Computed values

1. amorphous InGaZnO4 (cooled at 270 K/ps), Zn atom (bonded to 4 O at 1.88 to 2.19 Å), defect-free, quenched sample 3: LAK on r2SCAN geometries (remark: such values missed their lab check; a learned potential made the glass) QCC C_Q for Zn-67 -23.4 MHz
2. the gas-phase dissociative ionization e⁻ + MnOCl → MnCl⁺ + O + 2 e⁻: CCSD(T)//ωB97X-D3(BJ) (remark: not checked against measurements) 0 K thermochemical threshold energy 11.84 eV
3. hydroxylated monoclinic ZrO2(-111), with 4.5 bridging OH per nm², C atom (in C6H17N2OZr; bonded to 3 H and N; one of 2 alike) of the adsorbed product of the step O-Zr(NEtMe)3* + H2O → O-Zr(NEtMe)2(OH)* + HNEtMe (earlier: Zr(NEtMe)4 binds at O-H and loses NEtMe as HNEtMe), coverage 0.75 per nm²: r2SCAN ΔSCF on r2SCAN+rVV10 geometries (remark: not checked against measurements; the product may have lower forms) ΔBE(C 1s) vs. C bonded to 3 H and N in Zr(NEtMe)4(g) -0.56 eV, initial-state part of the C 1s shift (relative to C bonded to 3 H and N in gaseous Zr(NEtMe)4) 0.48 eV, final-state (screening) part of the C 1s shift (relative to C bonded to 3 H and N in gaseous Zr(NEtMe)4) -1.04 eV
4. uncovered (111) face of copper, C atom (bonded to 2 H and 2 C; one of 2 alike) of intact adsorbed BuSH, coverage 1.14 per nm²: PBEsol ΔSCF on r2SCAN+rVV10 geometries (remark: its lab check passed, but had no case like this; the hole is probably overscreened in this small cell) BE(C 1s) relative to the Fermi edge with single-line experimental calibration 284.91 eV
5. gas-phase dissociation LiMe → Li + CH3: PBE0-D3(BJ)//ωB97X-D3(BJ) (remark: not checked against measurements) bond dissociation energy at 0 K 1.84 eV
6. fluorinated wurtzite ZnO(10-10), with 11.9 F per nm², ligand transfer F* + HCl → Cl* + HF, which hands Cl to a top Zn atom (originally bonded to 4 F and 1 O), 1.34 nm² cell: rev-vdW-DF2//r2SCAN+rVV10 (remark: r2SCAN+rVV10 missed its lab check on barriers; includes a rearrangement after desorption; the surface is metastable, as it has a lower form) overall barrier including desorption (largest rise from any state to a later one) 0.10 eV
7. wurtzite AlN alloyed with Zn and Si at 8.33% and 8.33% of the cation sites, respectively, (0001) film at -1% biaxial strain, one quasi-random Al40Zn4Si4N48 cell: GGA-PBEsol (remark: the same calculation in r2SCAN+rVV10 missed its lab check) square of the thickness-mode electromechanical coupling factor kt 4.7 %
8. aqueous [MoO3(C6H4NO2)(OH)]²⁻, distorted octahedral, singlet, ligand bound by 1 carboxyl O and 1 ring N; ligand, in any protonation state: picolinate: ωB97M-V/SMD//B3LYP-D4 with no outer waters HOMO energy -9.488 eV, LUMO level (possibly a diffuse orbital) 0.453 eV, implicit solvation energy -885.6 kJ/mol, dipole moment about the center of mass 18.12 D
9. a-SiO2 terminated by OH at an areal density of 4.1 nm⁻², band of the O-H stretch of weakly hydrogen-bonded OH bonded to Si (one mode per cell) at the reacting site after the step O-H* + SiMe3Cl → O-SiMe2Cl* + CH4, 1.5 nm² cell: r2SCAN+rVV10 (remark: such values missed their lab check in r2SCAN+rVV10; one small patch, and a learned potential made the glass; the product may have lower forms; rough for a hydrogen-bonded group) anharmonic wavenumber estimated from a Morse potential 3358 cm^-1
10. Cl/Si(100)-(2×1) (1 ML, one Cl per dimer atom), surface Si atom (bonded to Cl and Si, and to 2 O of the adsorbate; 1.3 Å below the adsorbate-free surface's top heavy atom; one of 2 alike) beside reacted RuO4 (split into Ru (on Si) and 4 × O (on Si)), coverage 0.85 per nm²: HSE06 ΔSCF on r2SCAN+rVV10 geometries (remark: its lab check passed, but had no case like this; other products may be lower) Si 2p3/2 BE (vs. E_vac of the adsorbate-free surface, one-point calibration to experiment) 107.96 eV, Si 2p3/2 chemical shift referenced to the substrate's own Si 2p3/2 line 2.89 eV
11. dissociation of Si(CH3)(OC(CH3)(CHC(CH3)(O)))* into SiOC(CH3)(CHC(CH3)(O))* and CH3* on the Mo(110) surface: rev-vdW-DF2 length of the breaking C-Si bond in the transition state 2.25 Å, imaginary frequency of the transition state (magnitude, rigid slab) 347 cm^-1, net atomic Bader charges summed over the adsorbate in the transition state -1.88 e, zero-point energy contribution to the forward activation barrier -0.09 eV
12. first transition state in the aqueous oxidation of the Ge-Ge bond of Ge(GeH3)(OH)2-GeH3 (a cluster model of germanium) by peracetic acid, 3 further explicit waters, etchant at 1 mol/L, multistep oxidation; at this point: Ge-O forms and 2 H transfers: ωB97M-V/SMD//B3LYP-D4 bond order (Wiberg) of the Ge–Ge linkage to the departing fragment 0.93, central Ge atomic charge (IAO) 0.90 e, leaving-germanium IAO charge 0.27 e, Ge-O Wiberg bond order (forming bond) 0.09
13. Ti(CH3)Cl3(g) + 6 SiHCl3(g) → TiSi2(s) + SiCl3CH3(g) + 3 SiCl4(g) + 6 HCl(g): ωB97M-V with measured sublimation enthalpies and rev-vdW-DF2's formation energy of the solid (remark: this method missed its lab check) ΔH(298 K) of reaction 2.64 eV
14. sphalerite-type GaN with 4.17% Be occupancy of the cation sites and 4.17% O occupancy of the anion sites, stress-free, one quasi-random Ga46Be2N46O2 cell: r2SCAN+rVV10 (remark: not checked against measurements) energy relative to the wurtzite phase 14.0 meV per formula unit
15. rupture of the Si–O linkage of Si(OH)2F-OSiH3 (a molecular model of SiO2) on attack by HF together with H3PO4 in water, 3 further explicit waters, etchant at 1 mol/L, its parts already together, associative path: r2SCAN-D4/SMD//B3LYP-D4 (remark: this method missed its lab check) G_rel of the reactant complex (RC) at 25 °C, with the infinitely separated reactants set to zero 11.8 kJ/mol, ΔG of TS1 for Si-F bond formation at 25 °C with respect to the separate reactants 36.2 kJ/mol, free-energy difference at 25 °C (first intermediate, an adduct, minus separated reactants) 14.0 kJ/mol, relative free energy of the second transition structure (H transfer) at 25 °C, with the sum of the isolated reactants set to zero 26.9 kJ/mol, Gibbs free energy of the second intermediate (adduct) relative to the separated reactants at 25 °C 22.4 kJ/mol, G(product complex) − G(separated reactants) at 25 °C 16.9 kJ/mol
16. bare Ru(0001), surface Ru atom (bonded to 9 Ru, and to W of the adsorbate; 0.1 Å below the adsorbate-free surface's top heavy atom) beside intact adsorbed WCl5, coverage 0.99 per nm²: RPBE ΔSCF on r2SCAN+rVV10 geometries (remark: its lab check passed, but had no case like this; at best metastable, as a reacted form is lower) BE(Ru 3d5/2) relative to the Fermi edge with single-line experimental calibration 279.73 eV, Ru 3d5/2 chemical shift referenced to the substrate's own Ru 3d5/2 line -0.26 eV
17. gaseous IrCp(cod), name: (1,5-cyclooctadiene)(cyclopentadienyl)iridium: B2GP-PLYP-D3(BJ)//ωB97X-D3(BJ) (remark: not checked against measurements) vertical IP 7.17 eV, adiabatic ionization energy 6.78 eV
18. GaN with Si3N4 films on its polar faces, N atom (bonded to 3 Ga at 1.84 to 1.85 Å; 0.9 Å into the GaN from the interface at the N face (000-1) of GaN) in a stack: HSE (remark: one small model of the interface) ground-state IAO charge of N -0.92 e
19. a-InGaZnO (In:Ga:Zn = 10:1:1), O atom (bonded to 4 In; to 3 In without the defect; 2.72 Å from the defect) at an O vacancy holding two H (charge +2; as one H on metal and a hydroxyl; the missing O was bonded to 3 In and 1 Zn; nearest metals In at 1.9 Å, In at 2.3 Å, Zn at 2.6 Å, In at 2.8 Å and In at 3.4 Å): r²SCAN (remark: such values missed their lab check; a learned potential made the glass) C_Q (e²qQ/h) of ¹⁷O -2.32 MHz, ηQ 0.85
20. zinc-blende GaAs (space group F-43m), B on As's site, in the growth that favours it most, with chemical potentials relative to the elements of -0.09 eV for B and -0.9 eV for As: r2SCAN with HSE06 band edges + a hydrogenic model with r2SCAN's band mass (remark: not checked against measurements) defect formation energy ΔHD,q (q = 0, EF = EV) 2.73 eV, defect formation energy ΔHD,q (q = -1, EF = EV) 2.76 eV
21. the gas-phase dissociative electron attachment e⁻ + AlMe2(vinyl) → AlMe(vinyl) + CH3⁻: r2SCAN-D4//ωB97X-D3(BJ) (remark: not checked against measurements) 0 K thermochemical threshold energy 3.41 eV
22. gas-phase dissociative electron attachment e⁻ + SeH(NMe2) → SeH + NMe2⁻: PBE0-D3(BJ)//ωB97X-D3(BJ) (remark: not checked against measurements) 0 K thermochemical threshold energy 1.55 eV
23. a free-standing (100) film of 7 cation layers cut from body-centred tetragonal (P42/mnm) AlN, indexed on a 5.3 × 5.3 × 3.1 Å cell, bare: one-shot HSE06 on r2SCAN+rVV10 orbitals and geometries (remark: not checked against measurements; the k-mesh can miss a band edge) E_vac − E_VBM averaged over both surfaces 6.42 eV, Eea averaged over the two sides 1.96 eV, theoretical band gap (counting any surface states) 4.46 eV
24. monoclinic HfO2 (space group P21/c), F on O's site next to interstitial N, charge 0, on the O site with 3 Hf at 2.04 to 2.14 Å: r²SCAN Bader atomic charge at a single O site (distance to defect centre: 4.8 Å) -1.34 e, Bader atomic charge at a single O site (distance to defect centre: 5.5 Å) -1.35 e